We ran r2SCAN+rVV10 on the band of the Si-O stretch of OH bonded to Si (mixed with the motion of the slab's own bonds; the lower in wavenumber of 2 such; 2 modes per cell) at the reacting site after the step O-H* + O-HfCl3* → (O)2HfCl2* + HCl (earlier: HfCl4 binds at O-H and loses Cl as HCl) on amorphous SiO₂ surface carrying 4.1 × 10¹⁴ OH/cm² (1.5 nm² cell) (remark: one small patch, and a learned potential made the glass; the product may have lower forms) and found that its band composition (share of the assigned motion) is 70 %.